Q: What does r2SCAN meta-GGA give for RbAg5F8 in C2/m?
A: The spin polarisation of current is -100 %.